[DFT (r2SCAN)] wurtzite AlN, B–vacancy complex (BAl–VN), charge +2, Cs symmetry, atom: the defect's B, with 3 N as neighbours: on-site force constant along the stiffest axis (all other atoms fixed) = 27.0 eV/Å², intermediate principal value of the onsite force-constant tensor Φ_ii (all other atoms clamped) = 26.5 eV/Å², self-force constant along the softest principal axis with the rest of the lattice frozen = 17.6 eV/Å²
[DFT (r2SCAN)] 2H-MoS2 (P63/mmc), O on S's site next to P on S's site, 2H polytype, at the measured lattice, charge -1, C3v symmetry, atom: the defect's P, with 3 Mo and 1 O as neighbours: on-site force constant along the stiffest axis (all other atoms fixed) = 16.9 eV/Å², intermediate principal value of the onsite force-constant tensor Φ_ii (all other atoms clamped) = 10.1 eV/Å², self-force constant along the softest principal axis with the rest of the lattice frozen = 9.84 eV/Å²
[DFT (r2SCAN)] 3C-SiC (F-43m, cubic), P–H complex (P_Si–H_i), 3C polytype, charge 0, C3v symmetry, atom: the defect's H, with 1 P, 3 Si and 3 C as neighbours (remark: the defect has a further local mode, which wasn't calculated): on-site force constant along the stiffest axis (all other atoms fixed) = 7.54 eV/Å², intermediate principal value of the onsite force-constant tensor Φ_ii (all other atoms clamped) = 7.47 eV/Å², self-force constant along the softest principal axis with the rest of the lattice frozen = 6.63 eV/Å², harmonic zero-point energy difference (H minus D) = 75 meV
[DFT (r2SCAN)] wurtzite ZnO (P63mc), Mg on Zn's site next to interstitial Li, charge +1, Cs symmetry, atom: the defect's Mg, with 4 O as neighbours: on-site force constant along the stiffest axis (all other atoms fixed) = 13.9 eV/Å², intermediate principal value of the onsite force-constant tensor Φ_ii (all other atoms clamped) = 13.2 eV/Å², self-force constant along the softest principal axis with the rest of the lattice frozen = 12.4 eV/Å²
[DFT (r2SCAN)] bixbyite In2O3 (Ia-3), Si on In's site next to Zn on In's site, charge 0, C1 symmetry, atom: the defect's Si, with 4 O as neighbours (remark: the structure may be metastable in r2SCAN): on-site force constant along the stiffest axis (all other atoms fixed) = 38.9 eV/Å², intermediate principal value of the onsite force-constant tensor Φ_ii (all other atoms clamped) = 30.8 eV/Å², self-force constant along the softest principal axis with the rest of the lattice frozen = 28.2 eV/Å²
[DFT (r2SCAN)] zincblende AlAs, Si–Si complex (SiAl–SiAl), charge 0, Cs symmetry, atom: the defect's Si with the longer distance to its nearest As, with 3 As and 3 Al as neighbours (remark: the defect has a further local mode, which wasn't calculated): on-site force constant along the stiffest axis (all other atoms fixed) = 11.0 eV/Å², intermediate principal value of the onsite force-constant tensor Φ_ii (all other atoms clamped) = 11.0 eV/Å², self-force constant along the softest principal axis with the rest of the lattice frozen = 5.15 eV/Å²
[DFT (r2SCAN)] cubic GaP, Si–Zn complex (SiGa–ZnGa), charge 0, Cs symmetry, atom: the defect's Si, with 4 P as neighbours: on-site force constant along the stiffest axis (all other atoms fixed) = 14.8 eV/Å², intermediate principal value of the onsite force-constant tensor Φ_ii (all other atoms clamped) = 13.8 eV/Å², self-force constant along the softest principal axis with the rest of the lattice frozen = 13.6 eV/Å²
[DFT (r2SCAN)] MgO (Fm-3m), N on O's site next to N on O's site, charge +4, C2v symmetry, atom: the other of the defect's two N, with 1 N and 4 Mg as neighbours: on-site force constant along the stiffest axis (all other atoms fixed) = 118.7 eV/Å², intermediate principal value of the onsite force-constant tensor Φ_ii (all other atoms clamped) = 6.52 eV/Å², self-force constant along the softest principal axis with the rest of the lattice frozen = 2.64 eV/Å²